DFT results

When the gas-phase EI fragmentation RuO3F + e⁻ → [RuO3]⁺ + F + 2e⁻ is calculated with CCSD(T)//ωB97X-D3(BJ) (remark: not checked against measurements; some of this molecule's thresholds have a large triples correction; spin-contaminated), the thermochemical threshold at 0 K is 13.73 eV. When wurtzite-type Al0.83Sc0.17N with gadolinium substituted on 16.7% of the cation sites (stress-free, single Al32Sc8Gd8N48 special quasirandom structure, lowest-barrier path found without constraints for polarization reversal in 48 formula units) is calculated with HSE06 on r2SCAN+rVV10 geometries (remark: 4f levels left out), the calculated VBM–CBM gap (at the transition state) is 3.86 eV. When gaseous RuOCl2 (name: dichlorooxoruthenium) is calculated with ωB97X-D3(BJ) (remark: a ground state's spin is unsure), the zero-point energy EZP is 0.149 eV. We ran transition-state theory with Eckart tunneling on PBE0-D3(BJ)//ωB97X-D3(BJ) on the gas-phase ligand-exchange reaction AlCl3 + SiH(CH3)3 → AlHCl2 + SiCl(CH3)3 (remark: not checked against measurements) and found that its base-10 logarithm of the limiting high-pressure rate constant k∞ in cm³ molecule⁻¹ s⁻¹ at 100 °C is -18.8, its base-10 logarithm of the limiting high-pressure rate constant k∞ in cm³ molecule⁻¹ s⁻¹ at 200 °C is -17.9, its base-10 logarithm of the limiting high-pressure rate constant k∞ in cm³ molecule⁻¹ s⁻¹ at 300 °C is -17.3 and its base-10 logarithm of the limiting high-pressure rate constant k∞ in cm³ molecule⁻¹ s⁻¹ at 400 °C is -16.8. When an O_i-Sn_Ga pair in ZnGaInO4 (P2/m, #10) (Ga and Zn ordered in rows, charge -1, Cs symmetry, local vibrational mode: the highest of 2 found about its light atoms, mainly a stretch of Sn-O) is calculated with r²SCAN (remark: further local modes may be missing), the fraction of the mode's kinetic energy localized on the defect's O atom is 0.47, the fraction of the mode's kinetic energy on a nearby O atom (largest contribution among 3 such atoms) is 0.19, the modal KE fraction (nearby O, 2nd highest value of 3) is 0.14, the fraction of the mode's kinetic energy on a nearby O atom (3rd largest contribution among 3 such atoms) is 0.12 and the kinetic energy distribution (KED) fraction for one tin atom 1.93 Å from the defect's oxygen is 0.02. We ran HSE on Mg on As's site in monoclinic As2Se3 (P21/c) (on the 4e site with 3 Se neighbours at a mean 2.42 Å, with the pure elements as reservoirs) (remark: not checked against measurements) and found that its energy of defect formation with the Fermi level at the gap centre is -1.49 eV, its equilibrium charge state for a mid-gap Fermi level is -1 e, its formation energy E_f of the defect with charge +3 for a Fermi level at the top of the valence band is -2.08 eV, its formation energy E_f of the defect with charge +1 for a Fermi level at the top of the valence band is -1.82 eV and its formation energy E_f of the defect with charge -1 for a Fermi level at the top of the valence band is -0.46 eV. When a cluster of 5 Ru atoms on the bare TiC(100) surface (most stable configuration found, no reaction with the surface) is calculated with RPBE (remark: the same calculation in r2SCAN+rVV10 missed its lab check; a cluster reacted with the surface in this method), the energy released per atom when isolated adatoms aggregate into the cluster (positive if exothermic) is 0.93 eV, the reaction energy for cluster(N) → cluster(N−1) + isolated adatom, all adsorbed is 0.79 eV, the E/atom above the bulk metal is 1.29 eV and the binding energy per atom relative to free atoms (positive = bound) is 4.69 eV. When silicon diffusing by the vacancy mechanism in TiN (Fm-3m, #225) (replacing titanium, with a titanium-site vacancy as its partner) is calculated with r²SCAN, the silicon Bader net charge in the minimum-energy state is 3.08 e, the magnetic moment of Si in the lowest-energy state is 0.0 μ_B, the defect relaxation volume in the ground state is -5.7 Å3 and the d_min(Si-N) in the lowest-energy configuration is 1.85 Å. We ran HSE on Al on Ga's site next to a vacancy of Ga in zinc-blende GaAs (F-43m) (in the lowest form on its migration path) (remark: a rival form or path lies close; the same calculation in r2SCAN missed its lab check) and found that its relaxation volume of the defect with charge -3, electron chemical potential at the VBM is -13.7 Å3 and its defect relaxation volume in charge state -3 at EF = E_CBM is -69.9 Å3. We ran PBE0-D3(BJ)//ωB97X-D3(BJ) on the MoF2Cl + F⁺ + 2e⁻ channel in the electron ionization of gas-phase MoF3Cl (remark: not checked against measurements) and found that its thermochemical threshold at 0 K is 21.93 eV. We ran r2SCAN-D4//ωB97X-D3(BJ) on electron-impact ion-pair formation from gas-phase CrOCl2 giving CrOCl⁺ and Cl⁻ (remark: not checked against measurements; a ground state's spin is unsure) and found that its thermochemical threshold at 0 K is 9.44 eV. When the transformation of Cl2 plus Si(OH)3(SiH3) into SiCl(OH)3 plus SiH3Cl under aqueous conditions (in pure water, 1 M undissociated molecules, continuum solvation only) is calculated with ωB97M-V/C-PCM//B3LYP-D4 (remark: checked against only a few measurements), the free energy of reaction ΔGr (T = 25 °C) is -389.5 kJ mol⁻¹. When a Pt_Si center in beta-Si3N4 (P6_3/m, #176) (charge -3, spin 1/2, about C1 symmetry, nucleus: Si with 4 N at 1.66 to 1.77 Å, 3.26 Å from the atom with the most spin) is calculated with HSE, the spin density integrated over the atom's Voronoi cell is 0.007 electrons, the s-projected spin magnetization within the atom's PAW sphere is -0.001 electrons, the site-projected net spin of p character (PAW sphere) is 0.001 electrons and the integrated d spin density inside the atomic PAW sphere is 0.004 electrons. When the formation of the [Sn(HO2)(OH)4(H2O)]⁻ anion by H⁺ release from aqueous [Sn(HO2)(OH)3(H2O)2] (ligand, in any protonation state: peroxide) is calculated with ωB97M-V/SMD//B3LYP-D4 with no outer waters and a literature proton hydration energy (remark: this method missed its lab check; the method's mean absolute error on like measurements is 4.1 log units), the acid dissociation constant (pKa) at 25 °C is 2.9 and the ΔG° of reaction at 25 °C is 16.3 kJ mol⁻¹. We ran r2SCAN with HSE06 band edges on an In_Ba center in rhombohedral TiBaO3 (R3m, #160) (remark: a charge may not be stable; this method missed its lab check on levels) and found that its ZPL (h⁺ capture at q = 0) is 2.61 eV, its Franck–Condon shift for hole capture at charge 0 is 0.94 eV, its mean energy of the phonons coupled to hole capture by a centre of charge 0 is 41 meV, its lower bound on the Huang–Rhys factor S for hole capture in charge state 0 is 23.1, its classical NMP hole-capture barrier (initial charge state 0) is 0.74 eV and its luminescence band width at 300 K for capture of a hole by the defect with charge 0 is 0.57 eV. We ran GGA-PBEsol on the band of the bend of OH bonded to two Hf (the lower in wavenumber of 2 such; one mode per cell) at the reacting site before the step OH* + aniline → NHPh* + H2O on hydroxylated monoclinic HfO2(-111) with terminal and bridging OH densities of 2.3 and 2.3 nm⁻² respectively (cell area 1.3 nm²) (remark: not checked against measurements) and found that its IR band intensity per simulation cell (electric field along the surface normal) is 25 km/mol. When the aqueous cleavage of the Sc-O bond of Sc(OH)F(H2O)-OSc(OH)2(H2O) (a cluster model of Sc2O3) by HF with H3O⁺ (3 further explicit waters, etchant at 1 mol/L, its parts already together, a path on which the metal first binds the new group) is calculated with ωB97M-V/C-PCM//B3LYP-D4 (remark: this method missed its lab check; the change with temperature is unreliable; the metal has fewer neighbors than in many solids, so may react far more easily than its film; the metal may hold too few waters; ωB97M-V's barriers on metals are below measured ones; forms with a further bridge, which can be much lower, were left out), the log10 of the per-bond transition state theory rate in s⁻¹ at 80 °C with 1 M preformed etchant complex is 4.2. We ran optB88-vdW on rev-vdW-DF2 geometries on an ordered monolayer of the thiol C12H26S (R-SH → RS* + ½ H2, R = dodecyl) on bare Ir(111) substrate (areal density 4.49 nm⁻², 2-molecule supercell) (remark: this kind of calculation missed its lab check; such changes were mostly too negative; noisy by about 0.05 eV) and found that its work function shift relative to the uncoated surface is -2.07 eV. When an O atom (neighbours Ga at 1.84 Å (which has 4 O), Ga at 1.90 Å (5 O), Ga at 1.91 Å (5 O); 3.94 Å from the defect) at an O vacancy holding two H (charge 0; as two H on metals; the missing O was bonded to 3 Ga; nearest metals Ga at 1.7 Å, Ga at 1.9 Å, Ga at 2.1 Å, Ga at 2.9 Å and Ga at 3.2 Å) in Ga2O3 in the amorphous phase is calculated with HSE06 ΔSCF on r2SCAN geometries (remark: not checked against measurements; a learned potential made the glass), the O 1s BE shift vs. mean O BE of the defect-free film is 0.26 eV. When the gas-phase oxidative addition Ru(CO)3 + NH3 → RuH(NH2)(CO)3 is calculated with ωB97X-D3(BJ), the Hirshfeld partial charge on Ru in the reaction product is 0.25 e. We ran harmonic transition-state theory on rev-vdW-DF2 on the transfer of one C2H5 group from adsorbed Al(Me-amd)(C2H5)2 to the Al/Ir-terminated IrAl(110) surface to leave adsorbed Al(Me-amd)(C2H5) (Me-amd: N,N'-dimethylacetamidinate) (remark: this method missed its lab check on barriers) and found that its log10 of the rate constant of the forward reaction in s⁻¹ at 200 °C is 13.0, its log10 of the rate constant of the forward reaction in s⁻¹ at 300 °C is 13.1, its log10 of the rate constant of the forward reaction in s⁻¹ at 400 °C is 13.1, its log10 kb (s⁻¹ per site, unit coverages) at 300 °C is 8.4 and its log10 of the reactive sticking coefficient at 300 °C is 0.0. We ran r2SCAN-D4//ωB97X-D3(BJ) on electron-impact ion-pair formation from gas-phase SF4Cl giving SF4⁺ and Cl⁻ (remark: not checked against measurements) and found that its thermochemical threshold at 0 K is 8.46 eV. We ran r2SCAN+rVV10 on an O atom (in C4H12NO3Si; bonded to C and O; accepting an H bond from O) of the adsorbed product of the step O-SiMe2(NMe2)* + O3 → O-SiMe(NMe2)(CH2-OOOH)* (earlier: SiMe2(NMe2)2 binds at O-H and loses NMe2 as HNMe2) on OH-terminated α-cristobalite SiO2(101) bearing 4.9 single Si–OH groups per square nanometer (adsorbed at a surface density of 0.61 × 10¹⁴ per cm²) (remark: the product may have lower forms) and found that its oxygen–carbon bond length is 1.41 Å, its O–O bond length is 1.48 Å, its H···acceptor distance of the hydrogen bond accepted from O is 1.95 Å and its vertical position with respect to the top non-H surface atom prior to adsorption is 1.5 Å. We ran B2GP-PLYP-D3(BJ)//ωB97X-D3(BJ) on the gas-phase dissociative ionization e⁻ + CrCp2 → CrCp + Cp⁺ + 2 e⁻ (remark: not checked against measurements) and found that its thermochemical threshold at 0 K is 12.14 eV.